Computed values

compound	space group	case	functional	result
rhombohedral CdHfO₃	#161	-	r2SCAN	formation energy -2.77 eV atom⁻¹
orthorhombic K₂Se₅	#63	compare: mixture	RPBE	volume V from the Hammer–Hansen–Nørskov functional (RPBE) 33.22 Å³ per atom; RPBE formation energy -0.530 eV atom⁻¹
Pt2SbTe	R-3m	-	r²SCAN+rVV10	atomic volume 22.5 Å³ per atom
orthorhombic LiB₂CN	#51	-	HSE06	calculated band gap 2.79 eV
orthorhombic K₂Sn₂BiAs	#26	-	r²SCAN with spin-orbit coupling	Rashba coupling strength α_R at the bottom of the conduction band in r2SCAN 2.20 eV Å; uniaxial spin fraction at the CB edge (r2SCAN) 83 %; r2SCAN overall share of conduction-band-edge spins along a single axis 81 %; valence-band-edge valley splitting calculated with r²SCAN 0.000 meV
orthorhombic KCu₆Se₆	#69	wavelength: 633, thickness: 10	r2SCAN	smallest eigenvalue of the plasma frequency tensor 0.63 eV; second-highest principal plasma energy divided by the highest 0.93; photon-energy span of the optically clear window above the lowest-lying plasmon mode 0.29 eV; R(633 nm) 10 %; −Re(ε)/Im(ε) at a wavelength of 633 nm 0.00; L* value 40
PdAs3	Im-3	-	PBEsol	atomic volume 20.1 Å³ per atom
ZrNI	R-3m	-	r²SCAN+rVV10	splitting between the top two valence bands at the VBM 0.00 eV; minimum energy separation to the next conduction band for states near the CBM 1.21 eV; minimum splitting between the top two valence bands near the VBM 0.00 eV; magnitude of the exchange splitting of the conduction band edge 0.00 eV; magnitude of the exchange splitting of the valence band edge 0.00 eV; mean conduction-band effective mass parallel to the layers 0.57 mₑ